| formula | space group | theory | remark | formation energy [eV atom⁻¹] |
|---|---|---|---|---|
| FeCoCd | P63/mmc | PET-OMat-S (machine-learned potential) | - | 0.42 |
| MoMnBr5 | C2/c | vdW-DF-C09 | doubtful: it includes the strain energy of another functional's geometry | -0.89 |
| CsHfBr3 | P63/mmc | MACE-MPA-0 (machine-learned potential) | - | -1.41 |
| WPbS2Se2 | P3m1 | r2SCAN+rVV10 | - | -0.16 |